Crystal  System  Theory  Remark  Isotropic ¹¹⁵In HFCC [MHz]  Principal value of A(¹¹⁵In) with the smallest magnitude [MHz]  Principal ¹¹⁵In hyperfine coupling constant of intermediate magnitude [MHz]  A$_{max}$(¹¹⁵In) (hyperfine principal value of largest magnitude) [MHz]
InGaZnO$_4$ with an amorphous structure  In atom (neighbours O at 2.10, 2.12, 2.15, 2.23, 2.30 and 2.32 Å; nearest metal In at 2.96 Å; 5.15 Å from the defect) at an O vacancy (charge +1; the missing O was bonded to 1 In, 1 Ga and 2 Zn; nearest metals Ga at 1.9 Å, Zn at 2.2 Å, Zn at 2.3 Å, In at 2.4 Å and Zn at 3.3 Å)  LAK on r2SCAN geometries  not checked against measurements; a learned potential made the glass; it may ionize in a larger cell; the isotropic part lacks core polarization; this form is never the stable one in HSE06  106  103  103  111